Crystal & Space group & System & Theory & Result \\
\hline
NiAs-type CuSn & - & [0001]–[11-20] shear strain: +3% & DFT-r2SCAN & lowest optical phonon at the zone centre (negative if imaginary) 100.5 cm⁻¹ \\
magnesium boron nitride & P63/m, no. 176 & - & DFT (LDA) & lowest optical phonon at the zone centre (negative if imaginary) 239.5 cm⁻¹; mean electronic relative permittivity 5.218; long-wavelength refractive index (mean over directions) 2.284; birefringence (extraordinary less ordinary index) -0.265 \\
Ba3Mg2Cu2As4 & P-3m1 & - & DFT-PBEsol & lowest optical phonon at the zone centre (negative if imaginary) 47.30 cm⁻¹; mean lattice thermal conductivity at 300 K 2.816 W/(m K); lattice thermal conductivity across the c axis at 300 K 2.889 W/(m K); lattice thermal conductivity along the c axis at 300 K 2.671 W/(m K); mean lattice thermal conductivity at 300 K with a single isotope of each element 2.841 W/(m K) \\
Ba2LaNbO6 & C2/m, no. 12 & +1% axial strain in the [100] direction & DFT-r2SCAN & lowest optical phonon at the zone centre (negative if imaginary) 45.12 cm⁻¹ \\
NbNi & P4/mmm, no. 123 & lattice fixed to that of VNi & HISS & lowest optical phonon at the zone centre (negative if imaginary) 246.5 cm⁻¹ \\
ordered Cd0.875Zn0.125Te & P3m1, no. 156 & - & DFT-r2SCAN & lowest optical phonon at the zone centre (negative if imaginary) 14.86 cm⁻¹; mean lattice thermal conductivity at 300 K 3.701 W/(m K); lattice thermal conductivity across the c axis at 300 K 3.769 W/(m K); lattice thermal conductivity along the c axis at 300 K 3.564 W/(m K); mean lattice thermal conductivity at 300 K with a single isotope of each element 3.743 W/(m K) \\
GaIn3S3Te & Pm, no. 6 & +1.5% biaxial strain in (001), no Poisson relaxation & DFT-PBEsol & lowest optical phonon at the zone centre (negative if imaginary) 39.89 cm⁻¹ \\
BaO3Pd & P63mc, no. 186 & +2.4% [11-20] uniaxial strain, lateral dimensions fixed & DFT-r2SCAN & lowest optical phonon at the zone centre (negative if imaginary) 75.41 cm⁻¹; mean electronic relative permittivity 5.202; long-wavelength refractive index (mean over directions) 2.281 \\
YCo2P2 & I4/mmm & -1.6% biaxial strain in the (100) plane & DFT-PBEsol & lowest optical phonon at the zone centre (negative if imaginary) 181.8 cm⁻¹ \\
Pb2PdPt2 & R-3m, no. 166 & - & DFT-PBEsol & lowest optical phonon at the zone centre (negative if imaginary) 73.62 cm⁻¹ \\
LaN2W & P4/mmm, no. 123 & - & PET-OMat-S (machine-learned potential) & lowest optical phonon at the zone centre (negative if imaginary) 141.6 cm⁻¹ \\
CaIrSn & P4/nmm & - & DFT-HSE06 & lowest optical phonon at the zone centre (negative if imaginary) 92.39 cm⁻¹ \\